Computed values

r2SCAN+rVV10 run on Li2PbF6 [P-31m] finished: conduction-band density of states effective mass = 0.95 m_e, electron effective mass in the lightest direction = 0.96 m_e, effective electron mass mn* in the direction of largest mass = 1.03 m_e, energy separation to the next conduction band at the CBM = 5.00 eV, valence-band DOS effective mass = 21.82 m_e, effective hole mass mh* along the direction of smallest mass = 3.44 m_e